Computed values

Compound	Symmetry	Case	Method	Remark	Result
B-doped wurtzite Al₀.₇₅Sc₀.₂₅N with B on 8.33% of cation sites	-	(0001) film at +1% biaxial strain, one quasi-random Al32Sc12B4N48 cell	DFT (LDA)	the same calculation in r2SCAN+rVV10 missed its lab check	k_t^2 25.9 %
rutile GeO2	P42/mnm	Si on Ge's site next to interstitial H, charge +1, atom: O with 1 H at 0.99 Å, 2 Ge at 2.02 Å and 1 Si at 2.04 Å, 1.0 Å from the defect	r²SCAN ΔSCF	such values missed their lab check	O 1s core-level shift relative to the perfect crystal 2.17 eV; initial-state term of ΔE_B(O 1s) (defective minus perfect crystal) 1.91 eV; screening contribution to the O 1s binding-energy shift with respect to the pristine crystal 0.26 eV